With r2SCAN, we obtain for Y2FeIr4P3 (space group P-4m2, #115) a computed band gap with spin-orbit coupling of 0.00 eV.
Calculations on CaCu4Ga (space group P-6m2, #187) with r2SCAN yield an electrons per atom (filled shells, Cu 3d) of 9.8, a band centre from the Fermi level (filled shells, Cu 3d) of -3.17 eV, an electrons per atom (filled shells, Ga 4s) of 1.5, a band centre from the Fermi level (filled shells, Ga 4s) of -6.76 eV, an electrons per atom (filled shells, Ga 4p) of 3.1 and a band centre from the Fermi level (filled shells, Ga 4p) of -3.00 eV.
With r2SCAN, we obtain for the Mössbauer hyperfine parameters of 119Sn in Ba2In4GaSn3 (space group P-4m2, #115) a mean isomer shift against CaSnO3 or SnO2 of 2.12 mm/s.
With r2SCAN, we obtain for La5Sc4Sn4 (space group I4/m, #87) an electrons per atom (filled shells, La 5d) of 2.1, a band centre from the Fermi level (filled shells, La 5d) of -1.43 eV, an electrons per atom (filled shells, La 4f) of 0.1, a band centre from the Fermi level (filled shells, La 4f) of -1.12 eV, an electrons per atom (filled shells, Sc 3d) of 1.7 and a band centre from the Fermi level (filled shells, Sc 3d) of -1.03 eV.